Simulation summary

Within PBEsol ΔSCF on r2SCAN+rVV10 geometries, a surface Hf atom (bonded to 4 F and 4 O; 2.3 Å below the adsorbate-free surface's top heavy atom) beside intact adsorbed H2O2 on fluorinated monoclinic HfO₂(1̄11) with a surface F density of 18.3 × 10¹⁴ cm⁻² (surface coverage 0.76 nm⁻²) (remark: its lab check passed, but had no case like this; the surface is metastable, as it has a lower form; a bond of the surface opens; less sure for a transition metal in a compound) is found to have a core-level Hf 4f7/2 binding-energy shift (relative to the substrate's own line) of 1.05 eV.